First-principles data

According to r2SCAN+rVV10//rev-vdW-DF2, the decomposition of surface-bound BH3 to surface-bound BH2 and hydrogen adatom on W(110) (remark: not checked against measurements) has a ΔE_rxn (species adsorbed separately) of -0.39 eV.
According to r2SCAN+rVV10, the reaction MoCl5 → MoCl4* + Cl* on bare WC(0001), ending in W (A = 0.88 nm² per cell) (remark: not checked against measurements) has a reaction energy from the separated reactants to the adsorbed products, with the surface annealed of -6.71 eV.